First-principles data

α-cristobalite SiO2(101) with 4.9 F atoms per nm², ligand transfer F* + HBr → Br* + HF, which hands Br to a top Si atom (originally bonded to 3 O and 1 F), surface unit cell of 1.63 nm² by rev-vdW-DF2//r2SCAN+rVV10 (remark: not checked against measurements) -> reactant adsorption energy before reaction (negative means binding) -0.18 eV, ΔE_r from isolated reactants to desorbed products 0.55 eV, energy change from the separated reactants to the products as adsorbed, desorption not included 0.40 eV, desorption energy (E_des) of the gas-phase product 0.14 eV